First-principles data

Within SevenNet-0 (machine-learned potential), hexagonal AlB2 (aluminum boride) (P6/mmm) (uniaxial strain ε = +3% along [11-20]) is found to have a cell volume per atom of 8.7 A^3/atom.
hexagonal TaWIr6 intermetallic (P-6m2) (under biaxial strain of +1% in the (0001) plane) was studied in BEEF-vdW, where its cell volume per atom equals 15.2 A^3/atom.
NpH2 (Fm-3m) was studied in HSE (remark: not the ground state), where its cell volume per atom equals 11.7 A^3/atom.
Within r²SCAN, tetragonal Ni4AuAl3 intermetallic (P4/mmm) is found to have a cell volume per atom of 12.3 A^3/atom.
Within BLYP, CdGa7 (Fm-3m) is found to have a cell volume per atom of 22.0 A^3/atom.
BaAgN (C2/c) was studied in r²SCAN, where its cell volume per atom equals 22.8 A^3/atom.
triclinic KRb2Pb2Cl8 (potassium rubidium lead chloride) (P-1) was studied in PET-MAD-S 1.6 (machine-learned potential), where its cell volume per atom equals 42.6 A^3/atom.
orthorhombic ScAgSe2 (scandium silver selenide) (P2_12_12_1) was studied in r²SCAN, where its cell volume per atom equals 22.3 A^3/atom.